Compound	Symmetry	System	Functional	Result	measured
ordered Zr0.75Ti0.25O2	I-42m	-	GGA-PBEsol	lattice constant a 5.025 Å; lattice constant c 10.38 Å	-
Ti3O	P-31c	point defect N_O (site 1 of 2), site fraction 1/12	r²SCAN	lattice constant a 5.133 Å; lattice constant c 9.474 Å; mean distance from the doped site to its 6 nearest neighbours 2.082 Å; change in volume per atom 0.088 %	-
ordered Sc0.5In0.5N	P3m1	point defect O_N (next to 3 In and 1 Sc), 1-in-18 doping, with +3.6% equibiaxial strain parallel to (0001)	GGA-PBE	lattice constant a 3.694 Å; mean distance from the doped site to its 4 nearest neighbours 2.232 Å; change in volume per atom 0.768 %	-
In4NP2As	R3m	-	GGA-PBE	lattice constant a 4.094 Å; lattice constant c 40.47 Å	-
body-centered cubic Au	-	-	r²SCAN	lattice constant a 3.280 Å; density 18.54 g/cm³; mean distance to the nearest neighbour 2.841 Å; mean distance from Au to its 8 nearest neighbours 2.841 Å	Au (native gold, Fm-3m): density = 19.3 g/cm³
AlSb	-	-	GGA-PBEsol	lattice constant a 6.168 Å; density 4.210 g/cm³; mean distance to the nearest neighbour 2.671 Å; shortest distance between two atoms 2.671 Å	a = 6.136 Å (zincblende, 298 K), density = 4.26 g/cm³ (cubic, 298 K)
AgO4I	I-42m	-	r2SCAN+D3(BJ)	lattice constant a 5.183 Å	-
Zn4S2SeTe	Pm	-	GGA-PBE	lattice constant a 6.606 Å; lattice constant b 4.031 Å; lattice constant c 6.974 Å	-